Q: What does r²SCAN+rVV10 give for copper at an interstitial site in Hf1 Mg2 Se8 Sn2 in C2/m?
A: The ΔV<sub>rel</sub>(Cu_i) is 19.7 Å³ and the net spin moment change of the simulation cell after inserting one copper atom is 0.00 Bohr magnetons.

Q: What does r2SCAN give for interstitial Cu in In2AlN3 in Cmc21?
A: The ΔV<sub>rel</sub>(Cu_i) is 13.6 Å³ and the net spin moment change of the simulation cell after inserting one copper atom is 0.00 Bohr magnetons.

Task: estimate the r2SCAN result for copper at an interstitial site in In1 La1 N2 in Pnma.
Answer: ΔV<sub>rel</sub>(Cu_i) 25.1 Å³ and net spin moment change of the simulation cell after inserting one copper atom 0.00 Bohr magnetons

Q: What does r²SCAN+rVV10 give for copper at an interstitial site in defect chalcopyrite CdIn<sub>2</sub>Te<sub>4</sub>?
A: The ΔV<sub>rel</sub>(Cu_i) is 19.7 Å³ and the net spin moment change of the simulation cell after inserting one copper atom is 0.00 Bohr magnetons.